| Formula | Case | Theory | Remark | Result |
|---|---|---|---|---|
| interstitial B at the coincidence interface of tetragonal MoSi2(110) with N-terminated wurtzite AlN(000-1) | one solute atom per 0.71 nm², matched at 4:9 surface cells, rotated by 0.1°, AlN strained by -2.8% and -3.1% | PBEsol | the same calculation in r2SCAN missed its lab check; an idealized interface, with no sites tried inside the AlN; the fracture surfaces are metastable; the conductor would break within itself first; includes a transfer of charge that parted faces wouldn't have | change in ideal work of separation per segregant atom, Rice-Wang thermodynamic model, segregant on the AlN fracture surface (negative if embrittling) -4.85 eV |
| Cu substituting for Al at the Σ5 (210)[001] symmetric tilt grain boundary in RuAl with the CsCl structure | solute coverage of one atom per 1.19 nm² | RPBE | not checked against measurements | Rice-Wang change in work of separation per solute atom, solute at its most stable site on either fracture surface (negative if embrittling) -0.21 eV |
| In in the symmetric tilt Σ3(112)/[1-10] GB of fcc Rh | solute coverage of one atom per 0.71 nm² | PBEsol | only its sign in r2SCAN was checked against measurements | Rice-Wang change in work of separation per solute atom, solute at its most stable site on either fracture surface (negative if embrittling) -1.34 eV |
| C substituting for Si at the coincidence interface of B20 CoSi(001) with Ta-terminated WC-type TaN(0001) | interfacial solute density of one atom per 1.54 nm², 8:21 surface cells in coincidence at 0°, TaN side strained by -0.5% and -1.5% | RPBE | the same calculation in r2SCAN missed its lab check; an idealized interface, with no sites tried inside the TaN; the interface was relaxed in a higher electronic state; the host has moments that may be an artifact; the conductor would break within itself first | change in ideal work of separation per segregant atom, Rice-Wang thermodynamic model, segregant on the TaN fracture surface (negative if embrittling) 0.43 eV |
| O at the fcc Ag Σ5 (210)[001] symmetric tilt GB | solute coverage of one atom per 0.75 nm² | PBEsol | only its sign in r2SCAN was checked against measurements | effect of solute on work of separation, per solute atom, Rice-Wang (positive = cohesion-enhancing, negative = embrittling), without solute rearrangement to other surface sites -0.45 eV |
| Zn at the Rh(111)‖3C-SiC(111) coincidence interface, SiC being Si-terminated | interfacial solute density of one atom per 0.75 nm², 4:3 surface cells in coincidence at 30°, SiC side strained by 0.7% and 0.7% | RPBE | the same calculation in r2SCAN missed its lab check; an idealized interface, with no sites tried inside the SiC; the conductor would break within itself first; includes a transfer of charge that parted faces wouldn't have | change in ideal work of separation per segregant atom, Rice-Wang thermodynamic model, segregant on the SiC fracture surface (negative if embrittling) -0.42 eV |
| Mo at the Σ3 (111)[1-10] symmetric tilt grain boundary in bcc W | one solute atom per 0.70 nm² | RPBE | only its sign in r2SCAN was checked against measurements | Rice-Wang change in work of separation per solute atom, solute at its most stable site on either fracture surface (negative if embrittling) -0.29 eV |
| Ar at the Σ13 (431)[-111] symmetric tilt grain boundary in bcc Mo | one solute atom per 1.01 nm² | RPBE | only its sign in r2SCAN was checked against measurements | Rice-Wang change in work of separation per solute atom, solute at its most stable site on either fracture surface (negative if embrittling) -6.70 eV |
| Mg at the coincidence interface of Cu(111) with Ta-terminated rock-salt TaN(111) | one solute atom per 0.72 nm², matched at 13:9 surface cells, rotated by 13.9°, TaN strained by -2.3% and -2.3% | RPBE | the same calculation in r2SCAN missed its lab check; an idealized interface, with no sites tried inside the TaN; the partner has distorted; the conductor would break within itself first | effect of solute on work of separation, per solute atom, Rice-Wang (positive = cohesion-enhancing, negative = embrittling), Cu-side fracture surface carrying the solute -0.21 eV |
| Ni at the coincidence interface of Cu(111) with two sheets of graphene | one solute atom per 0.66 nm², matched at 12:13 surface cells, rotated by 16.1°, graphene strained by -1.5% and -1.5% | rev-vdW-DF2 | the same calculation in r2SCAN missed its lab check; an idealized interface, with no sites tried inside the graphene | effect of solute on work of separation, per solute atom, Rice-Wang (positive = cohesion-enhancing, negative = embrittling), Cu-side fracture surface carrying the solute 0.01 eV |
| Ta at the Ir(111)/TiN(111) coincidence interface with N-terminated TiN | interfacial solute density of one atom per 1.02 nm², 16:13 surface cells in coincidence at 13.9°, TiN side strained by 0.8% and 0.8% | PBEsol | the same calculation in r2SCAN missed its lab check; an idealized interface, with no sites tried inside the TiN | change in ideal work of separation per segregant atom, Rice-Wang thermodynamic model, segregant on the TiN fracture surface (negative if embrittling) 1.32 eV |
| Ga at the Cu(111)/TiN(111) coincidence interface with Ti-terminated TiN | interfacial solute density of one atom per 0.66 nm², 4:3 surface cells in coincidence at 30°, TiN side strained by -2.4% and -2.4% | RPBE | the same calculation in r2SCAN missed its lab check; an idealized interface, with no sites tried inside the TiN; the conductor would break within itself first | change in ideal work of separation per segregant atom, Rice-Wang thermodynamic model, segregant on the TiN fracture surface (negative if embrittling) 0.13 eV |